Calculated properties

crystal & case & method & remark & segregation energy of calcium relative to the middle of the film, negative if favourable [eV per Ca] \\
\hline
free-standing (100) slab of polar orthorhombic (Pca21) ZrO2 with 6 cation layers & polar axis: c, supercell: 1×2 (51 Å²), surfaces: bare, defects per supercell: 1 Ca_Zr + 1 V_O, dopant position: second cation layer & LDA on r²SCAN+rVV10 geometries & the same calculation in r2SCAN+rVV10 missed its lab check; the doped film is only metastable with the dopants in the middle; includes a rearrangement of a face with the dopants in the middle & -0.478 \\